Calculated properties

When Li2Ga2S3Se (C2) (+2.25% shear strain between [001] and [010]) is calculated with DFT-PBEsol, the static k value is 8.1.

When orthorhombic SrCaSnO₄ (Pmc2₁) is calculated with DFT-PBEsol, the static k value is 12.8.

When tetragonal Ga₂Se₃ (I4₁md) is calculated with SOGGA, the static k value is 9.0.

We ran DFT-r2SCAN on trigonal Be₂Zn₄S₅Se (P3m1) and found that its static k value is 8.4.

When triclinic CaZrPbO₅ (P1̄) (-1.2% uniaxial strain along [100]) is calculated with DFT-r2SCAN, the static k value is 29.6.

As measured, Ga2O3 (C2/m) at ambient pressure has a static permittivity of 10 (approximate). When bixbyite Ga₂O₃ (at 6 GPa) is calculated with r2SCAN+D3(BJ), the static k value is 11.3.

We ran DFT-PBEsol on rhombohedral LuIn₃C₆N₁₂ (R3) and found that its static k value is 9.5.

We ran DFT-PBEsol on monoclinic AgAlSiTe₂Se₂ (C2) and found that its static k value is 11.2.

When orthorhombic MgSnPAs (I2₁2₁2₁) is calculated with DFT-PBEsol (remark: doubtful), the static k value is 13.2.

We ran DFT-PBEsol on tetragonal Mg₂AgGaTe₄ (I4̄2m) (remark: doubtful) and found that its static k value is 10.2.

We ran DFT-PBEsol on orthorhombic Ca₅TeSe₄ (Immm) (at 1.5 GPa) and found that its static k value is 12.0.

When trigonal K₂SiH₆ is calculated with DFT-PBEsol, the static k value is 7.1.

When monoclinic PbZn₄Te₂Se₃ (Cm) (on the lattice of PbCd4Te2Se3) is calculated with DFT-r2SCAN, the static k value is 16.0.

We ran DFT-PBEsol on Cs2TiBr5I (I4mm) (+1% biaxial strain in the (110) plane) (remark: doubtful) and found that its static k value is 9.0.

We ran DFT-r2SCAN on Rb4HCl3 (Cmmm) and found that its static k value is 6.0.

We ran DFT-PBEsol on monoclinic Ca₄Si₂Se₇S (Pm) and found that its static k value is 13.3.